Simulation summary

## Ti$_2$Ir$_3$In$_2$ intermetallic (R$\bar{3}$m)
r2SCAN results
resistivity times mean free path along worst axis: 21.3 ×10⁻¹⁶ Ω m²

## lithium silver fluoride (LiAgF$_6$) (R$\bar{3}$)
r²SCAN shifted to the HSE06 gap results
onset of direct absorption at 1 per μm: 3.46 eV
calculated onset above band gap: 0.06 eV
onset of direct absorption at 10 per μm: 3.62 eV
direct absorption at 589 nm: 0.00 per μm
efficiency of an ideal solar cell 0.5 μm thick by direct absorption: 1.4 %

## CuS2F (C2221)
r²SCAN+rVV10 results
electrons per atom (filled shells, Cu 3d): 9.5
band centre from the Fermi level (filled shells, Cu 3d): -2.54 eV
electrons per atom (filled shells, S 3p): 4.0
band centre from the Fermi level (filled shells, S 3p): -4.22 eV
electrons per atom (filled shells, F 2p): 5.7
band centre from the Fermi level (filled shells, F 2p): -4.44 eV

## radium cerium arsenide (RaCeAs$_2$) (R$\bar{3}$m)
r²SCAN + spin-orbit coupling results
r2SCAN gap with the coupling: 0.65 eV

## Rb3NaRu2O8 (P-3m1)
r2SCAN results
field gradient Vzz (Na): -0.42 ×10²¹ V/m²
field gradient's asymmetry (Na): 0.00
quadrupole coupling size (Na): 1.06 MHz
highest NQR line (Na): 0.531 MHz
field gradient Vzz (Ru): 1.22 ×10²¹ V/m²
field gradient's asymmetry (Ru): 0.01

## lanthanum yttrium oxide (LaY$_7$O$_{12}$) (C2/c)
HSE06 results
calculated least direct gap: 5.61 eV
calculated band gap with spin-orbit coupling: 5.55 eV

## Mo12Ge3Si (Pmmm)
r2SCAN results
remark: metallic, and in good metals electrons carry most of the heat
bulk over shear modulus: 1.95
longitudinal sound speed: 6.66 km/s
transverse sound speed: 3.68 km/s
mean sound speed: 4.10 km/s
Debye temperature: 495 K
minimum lattice thermal conductivity: 1.3 W/(m K)

## Sc$_3$SBr$_7$ (P3m1)
r²SCAN+rVV10 results
electron mass (in the ab plane): 1.4 m_e

## K$_2$CaP$_2$O$_7$ (P2$_1$/c)
r²SCAN shifted to the HSE06 gap results
refractive index at 589 nm (perpendicular to the ab plane): 1.56
refractive index at 589 nm (along b): 1.58
refractive index at 589 nm (along a): 1.58

## YFe4Al (F-43m)
r2SCAN results
reflectance (450 nm): 51 %
reflectance (550 nm): 56 %
reflectance (633 nm): 54 %
reflectance (650 nm): 53 %

## LaMgInBi3 (P21/m)
r²SCAN+rVV10 results
volume: 31.0 Å³ per atom

## KReH$_2$Cl$_8$ (P$\bar{1}$)
r²SCAN+rVV10 shifted to the HSE06 gap results
refractive index at long wavelengths: 2.23
electronic permittivity: 4.98
refractive index at 589 nm: 1.97
birefringence at long wavelengths: 0.750
birefringence at 589 nm: 0.726
onset of direct absorption at 1 per μm: 1.26 eV